DFT results

crystal; symmetry; system; functional; result; experiment
AuTi3; Pm-3m; in the unit cell of Ti3Cu; BLYP; "density of electronic states g(E) within roughly 0.2 eV on either side of the Fermi level 1.622 states/eV per atom; mean carrier speed at the Fermi energy 1.912 10⁵ m/s"; -
Cu3Au-type MnPt3; -; -; HSE06; "density of electronic states g(E) within roughly 0.2 eV on either side of the Fermi level 0.485 states/eV per atom; spin polarization near E_F 18.72 %; largest on-site spin moment 4.266 μB"; ordered moment 3.6 μB (for Mn)
VZnGa; P63/mmc; at 6 GPa; PBEsol; "density of electronic states g(E) within roughly 0.2 eV on either side of the Fermi level 0.607 states/eV per atom; spin polarization near E_F 42.55 %; largest on-site spin moment 0.897 μB; magnetocrystalline anisotropy energy (positive for an easy axis) -0.067 meV atom⁻¹; magnetocrystalline anisotropy energy per unit volume (positive values favor an easy axis) -0.811 MJ/m³; local orbital moment on the most magnetic species -0.013 μB"; -
AgBiInNi3; P-6m2; -; r²SCAN; density of electronic states g(E) within roughly 0.2 eV on either side of the Fermi level 0.541 states/eV per atom; -
Cd2Cu3Ni3; Pmmm; -; PBEsol; "density of electronic states g(E) within roughly 0.2 eV on either side of the Fermi level 0.511 states/eV per atom; G_VRH 59.51 GPa; modulus of elasticity (Hill average) 158.3 GPa; ν_H 0.331; longitudinal acoustic velocity (polycrystalline average) 4.937 km/s; transverse sound velocity v_t of the polycrystalline aggregate 2.484 km/s"; -
AgCu8; R-3; -; MVS; density of electronic states g(E) within roughly 0.2 eV on either side of the Fermi level 0.284 states/eV per atom; -
FMoTe2; R-3m; -; WC; "density of electronic states g(E) within roughly 0.2 eV on either side of the Fermi level 0.607 states/eV per atom; mean carrier speed at the Fermi energy 3.652 10⁵ m/s"; -
Ta2W3Ru4; P-3m1; -; LDA; density of electronic states g(E) within roughly 0.2 eV on either side of the Fermi level 1.137 states/eV per atom; -
Ge2Ti2W; P4/mbm; -; r²SCAN; density of electronic states g(E) within roughly 0.2 eV on either side of the Fermi level 0.350 states/eV per atom; -
FeLu4Zn3; P4/mmm; -; HSEsol; density of electronic states g(E) within roughly 0.2 eV on either side of the Fermi level 0.531 states/eV per atom; -
AsBaSr; I4/mmm; -; mTASK; density of electronic states g(E) within roughly 0.2 eV on either side of the Fermi level 0.267 states/eV per atom; -
As2FeHf4Zr2; Amm2; -; HSE06; density of electronic states g(E) within roughly 0.2 eV on either side of the Fermi level 0.504 states/eV per atom; -